Simulation summary

Task: estimate the r2SCAN result for CrSe4Sn2 [Pbam].
Answer: states at the Fermi level 0.39 per eV per atom

Q: What does r2SCAN+U give for LiNiO4Sn [Imma]?
A: The net magnetic moment is 0.1 μB/atom.

Task: estimate the r2SCAN+rVV10 result for CsGdSeS [P63mc].
Answer: energy above hull 4 meV/atom, cohesive energy 4.78 eV/atom and density 5.40 g/cm³

Task: estimate the r2SCAN result for Y2V4Al3C3 [C2/c].
Answer: plasma frequency 1.93 eV, rms Fermi velocity 1.75 ×10⁵ m/s, resistivity times mean free path 24.8 ×10⁻¹⁶ Ω m², lowest plasma frequency 1.71 eV, highest plasma frequency 2.23 eV and resistivity times mean free path along best axis 19.4 ×10⁻¹⁶ Ω m²

Task: estimate the r2SCAN+rVV10 result for C12H11NO6 [P-1].
Answer: nearest neighbours (C–H) 1.08 Å, nearest neighbours (C–O) 1.21 Å, nearest neighbours (O–N) 1.23 Å and nearest neighbours (C–C) 1.35 Å

Task: estimate the r2SCAN result for Ag2InMg2 [C2/c].
Answer: volume 19 Å³/atom

Q: What does r2SCAN give for BCaNRh [P4/nmm]?
A: The interband ε2 (0.5 eV) is 7.8, the interband ε2 (0.75 eV) is 11, the interband ε2 (1 eV) is 12, the interband ε2 (1.25 eV) is 9.2, the interband ε2 (1.5 eV) is 9.5 and the interband ε2 (2 eV) is 8.0.

Q: What does r2SCAN give for CaLa2Mg3 [P4/mmm]?
A: The states at the Fermi level per eV per atom of its element (Ca 3d) is 0.62, the states at the Fermi level per eV per atom of its element (La 5d) is 1.13 and the states at the Fermi level per eV per atom of its element (La 4f) is 0.11.